Computed values

bare W(110), reaction Mo(NtBu)2(NMe2)2 → Mo(NtBu)(NMe2)2* + NtBu* (Mo(NtBu)2(NMe2)2 = bis(tert-butylimido)bis(dimethylamido)molybdenum) at a full inhibitor layer of butanethiol (bound by BuSH → C4H9* + S* + ½ H2; 2.7 per nm²), 1.48 nm² cell by r2SCAN+rVV10 (remark: not checked against measurements; from a constrained structure, not a true saddle; the inhibitors move aside, over an unknown barrier) → ETS relative to the separated reactants 1.48 eV, activation barrier relative to the adsorbed state 2.36 eV, transition-state destabilization by the inhibitor (positive if raised), inhibited minus uninhibited surface at their respective best sites 6.65 eV
pristine (100) surface of TiN, reaction [C5H4N]* + Ru(EtCp)2 → EtCp* + [C5H4N]Ru(EtCp)* (Ru(EtCp)2 = bis(ethylcyclopentadienyl)ruthenium) at a full inhibitor layer of pyridine (bound by pyridine → C5H4N* + ½ H2; 4.5 per nm²), less one molecule per cell,, 1.78 nm² cell by optB88-vdW//r2SCAN+rVV10 (remark: not checked against measurements; a structure isn't fully relaxed; from a constrained structure, not a true saddle) → ETS relative to the separated reactants 5.14 eV
bare Mo(110) surface, reaction HfCl4 → HfCl3* + Cl* at a full inhibitor layer of (dimethylamino)trimethylsilane (bound by SiMe3(NMe2) → SiC5H14N* + ½ H2; 2.0 per nm²), less one molecule per cell,, 1.54 nm² cell by rev-vdW-DF2//r2SCAN+rVV10 (remark: not checked against measurements) → ETS relative to the separated reactants -2.96 eV, activation barrier relative to the adsorbed state 0.12 eV, transition-state destabilization by the inhibitor (positive if raised), inhibited minus uninhibited surface at their respective best sites -0.12 eV, final-state energy with products adsorbed, relative to reactants at infinite separation -3.05 eV
non-crystalline SiO₂ with 4.1 surface OH groups per square nanometer, reaction [C5H9O2]* + HfCp(NMe2)3 → NMe2* + [C5H9O2]Hf(C5H5)(NMe2)2 (HfCp(NMe2)3 = (cyclopentadienyl)tris(dimethylamido)hafnium) at a full inhibitor layer of pivalic acid (bound by tBuCOOH + OH* → C5H9O2* + H2O; 2.8 per nm²), 1.45 nm² cell by optB88-vdW//r2SCAN+rVV10 (remark: not checked against measurements; a spectator ligand has slipped on or left its metal; one patch of a glass that a learned potential made; the slab has a lower form) → ETS relative to the separated reactants 1.03 eV, activation barrier relative to the adsorbed state 2.30 eV
non-crystalline HfO₂ with 6.7 surface OH groups per square nanometer, reaction Ru(tmm)(CO)3 → Ru(tmm)(CO)2* + CO (Ru(tmm)(CO)3 = tricarbonyl(trimethylenemethane)ruthenium) at a full inhibitor layer of acetic acid (bound by AcOH + OH* → C2H3O2* + H2O; 6.7 per nm²), less one molecule per cell,, 1.19 nm² cell by ωB97M-V//r2SCAN+rVV10 (remark: not checked against measurements; a surface atom is drawn up, over an unknown barrier; from a constrained structure, not a true saddle; one patch of a glass that a learned potential made) → ETS relative to the separated reactants 4.45 eV, activation barrier relative to the adsorbed state 5.01 eV, transition-state destabilization by the inhibitor (positive if raised), inhibited minus uninhibited surface at their respective best sites 3.74 eV
amorphous Al2O3 with 7.2 OH per nm², reaction [C2H3O2]* + AlMe2(OiPr) → Me* + [C2H3O2]AlMe(OiPr)* (AlMe2(OiPr) = isopropoxodimethylaluminium) at a full inhibitor layer of acetic acid (bound by AcOH + OH* → C2H3O2* + H2O; 5.4 per nm²), 1.11 nm² cell by rev-vdW-DF2//r2SCAN+rVV10 (remark: not checked against measurements; one patch of a glass that a learned potential made; the reference layer relaxed to a lower form; the slab has a lower form) → ETS relative to the separated reactants 1.11 eV, activation barrier relative to the adsorbed state 2.39 eV, final-state energy with products adsorbed, relative to reactants at infinite separation 0.49 eV
bare Ru(0001), reaction Ru(PhEt)(Et-chd) → Ru(PhEt)* + Et-chd* (Ru(PhEt)(Et-chd) = (1-ethyl-1,4-cyclohexadiene)(ethylbenzene)ruthenium), 1.01 nm² cell by RPBE//r2SCAN+rVV10 (remark: r2SCAN+rVV10 missed its lab check on barriers; a higher saddle may lie on the way) → ETS relative to the separated reactants 0.76 eV
a-Si₃N₄ with an areal density of 4.3 per nm² for NH₂ and 4.3 per nm² for NH, reaction Mo(MeCp)(CO)2(NO) → Mo(MeCp)(CO)(NO)* + CO (Mo(MeCp)(CO)2(NO) = dicarbonyl(methylcyclopentadienyl)(nitrosyl)molybdenum) at a full inhibitor layer of acetic acid (bound by AcOH + NH2* → C2H3O2* + NH3; 4.3 per nm²), 1.16 nm² cell by ωB97M-V//r2SCAN+rVV10 (remark: not checked against measurements; an unconfirmed saddle; its edge-sharing tetrahedra may be unusually reactive; one patch of a glass that a learned potential made; the slab has a lower form) → ETS relative to the separated reactants 1.47 eV, activation barrier relative to the adsorbed state 2.49 eV, transition-state destabilization by the inhibitor (positive if raised), inhibited minus uninhibited surface at their respective best sites 1.28 eV
bare Cu(111), reaction C4H9S* + H2 → BuSH + H* at a full inhibitor layer of butanethiol (bound by BuSH → C4H9S* + ½ H2; 6.1 per nm²), 1.48 nm² cell by optB88-vdW//r2SCAN+rVV10 (remark: r2SCAN+rVV10 missed its lab check on layers' densities and losses; a higher saddle may lie on the way) → ETS relative to the separated reactants 1.22 eV, largest barrier from a minimum on the path itself 0.87 eV
clean (001) surface of C54-TiSi₂, reaction MoO2Cl2 → MoOCl2* + O* at a full inhibitor layer of 3-hexyne (bound by hexyne → C6H9* + H*; 2.6 per nm²), 1.57 nm² cell by r2SCAN+rVV10 (remark: not checked against measurements; from a constrained structure, not a true saddle; its electronic state is in doubt; the slab has a lower form) → ETS relative to the separated reactants -2.31 eV, activation barrier relative to the adsorbed state 0.88 eV, transition-state destabilization by the inhibitor (positive if raised), inhibited minus uninhibited surface at their respective best sites 3.02 eV